CdAl2O4 (space group P2_1/m) | DFT (PBEsol) (remark: doubtful) | directionally averaged hole effective mass (harmonic mean): 0.902 m₀
rhombohedral BiFeO3 (space group R3c), +5.4% shear, axes [0001] and [11-20] | r2SCAN meta-GGA | magnetization M: 0.00 μB per atom [measured: BiFeO3 (perovskite): saturation moment per atom 0.01 μB (in a saturating field, 5 K, weak ferromagnetism of canted antiferromagnet, epitaxial film, SQUID magnetometry)]
CsCrTe2 (space group R3m), biaxially strained by -0.5% in the (0001) plane | r2SCAN meta-GGA | directionally averaged hole effective mass (harmonic mean): 0.681 m₀ | largest on-site spin moment: 3.392 Bohr magnetons | elastic strain energy: 0.389 meV atom⁻¹ | ⟨σ∥⟩ (tension positive): -0.353 GPa
CoPdAs (space group Pnma) | DFT-LDA (remark: without LO-TO splitting) | highest phonon wavenumber at q = 0 (without LO–TO splitting): 322 cm⁻¹
U2Ir2In (space group P4/mbm) | MACE-MPA-0 (machine-learned potential) | formation energy from the elements: -0.45 eV atom⁻¹
Bi3Se4 (space group R-3m), -3% (0001) biaxial strain, out-of-plane dimension fixed | rev-vdW-DF2 | density of states within about 0.2 eV of the Fermi energy: 0.496 states/eV per atom | elastic strain energy: 18.62 meV atom⁻¹ | ⟨σ∥⟩ (tension positive): -3.496 GPa
Kr (space group Fm-3m) | rVV10 | strong-absorption onset (α = 10 μm⁻¹): 7.470 eV | R at 589 nm: 4.514 % | index of refraction at 589 nm: 1.540 | optical constant k at λ = 589 nm: 0.000 | index of refraction at 193 nm: 1.750 | optical constant k at λ = 193 nm: 0.000 [measured: Kr (solid, Fm-3m): refractive index 1.346 (at 546.1 nm, solid at the triple point)]
AlGa3AsSb3 (space group P3m1), +2% (0001) biaxial strain, out-of-plane dimension fixed | PET-OMat-S (machine-learned potential) | elastic strain energy: 7.833 meV atom⁻¹ | ⟨σ∥⟩ (tension positive): 2.109 GPa
C16H16N2O4 (space group P-1) | r2SCAN+D3(BJ) (remark: doubtful) | directionally averaged hole effective mass (harmonic mean): 2.739 m₀
Y2CoIr2Au (space group C2/m) | r2SCAN meta-GGA | average of the 12 shortest interatomic distances from the Au site: 2.911 Å
MoMn3Pd12 (space group P4/mmm), pressurized to 6 GPa | PET-OMat-S (machine-learned potential) | cell volume per atom: 14.6 Å³ per atom
Nb2Ru3 (space group I4/mmm), fixed V2Ru3 cell | r2SCAN meta-GGA | density of states within about 0.2 eV of the Fermi energy: 0.894 states/eV per atom
ScBi (space group P213) | vdW-DF-cx | density of states within about 0.2 eV of the Fermi energy: 0.727 states/eV per atom
NbWCo9Cu (space group R3m) | DFT-LDA | density of states within about 0.4 eV of the Fermi energy: 1.238 states/eV per atom | spin polarization ratio near the Fermi energy: -39.82 % | largest on-site spin moment: 1.255 Bohr magnetons
Cs3ScF6 (space group Fm-3m), fixed Rb3ScF6 cell | DFT-LDA | calculated direct band gap: 6.683 eV
CrFe5In2 (space group I4/mmm) | PBEsol+DMFT | calculated VBM–CBM gap: 0.00 eV